PBEsol ΔSCF on r2SCAN+rVV10 geometries run on bare Cu(111), O atom (bonded to C, and to 3 Cu of the surface) of intact adsorbed OCH3, coverage 1.14 per nm² finished: BE(O 1s) relative to the Fermi edge with single-line experimental calibration = 531.14 eV